First-principles data

formula  case  functional  result
pristine AlN(10-10)  recoil ejection of N from the surface, kick 50° from the outward normal at a random open azimuth to the N atom, which has 3 N-Al bonds to the surface and is outermost, 0.93 nm² cell at 0 K, one trajectory after a recoil of 10.58 eV  r2SCAN molecular dynamics  pull-back force on N at 7.17 fs 1.09 eV/Å; pull-back force on N at 14.41 fs 3.42 eV/Å; pull-back force on N at 24.37 fs 1.30 eV/Å; pull-back force on N at 34.81 fs 0.98 eV/Å; pull-back force on N at 49.42 fs 0.63 eV/Å; pull-back force on N at 66.58 fs 0.36 eV/Å
pristine TiN(100)  recoil ejection of N from the surface, kick 25° from the outward normal at a random open azimuth to the N atom, which has 5 N-Ti bonds to the surface and is outermost, 0.71 nm² cell at 0 K, one trajectory after a recoil of 11.89 eV  r2SCAN molecular dynamics  pull-back force on N at 53.1 fs 0.52 eV/Å; pull-back force on N at 69.18 fs 0.22 eV/Å